Calculated properties

crystal; space group; system; lab value; method; remark; result
TiFe; Pm-3m; Pt substituting for Fe, 1 in 16; -; r2SCAN meta-GGA; doubtful; N(E) within ~0.4 eV of E_F 0.407 states/eV per atom
B20 NiSi; P213; (001) surface, 6.7 Å film; NiSi (Pnma): work function = 4.84 eV; r2SCAN meta-GGA; -; vacuum work function 4.7 eV
S₂Ti; P3̄m1; -; -; DFT-LDA; -; "N(E) within ~0.2 eV of E_F 0.210 states/eV per atom; mean magnitude of the group velocity on the Fermi surface 3.933 10⁵ m/s"
CuGaS₂; Cm; Mg-on-Cu substitution (MgCu), 25% Mg doping, -1% biaxial strain in the (101̄0) plane; -; GGA-PBE; -; "unit cell dimension a 6.917 Å; lattice constant b 3.762 Å; unit-cell edge length c 6.166 Å; average distance from the impurity site to the 4 nearest atoms 2.441 Å; relative change in mean atomic volume 4.151 %"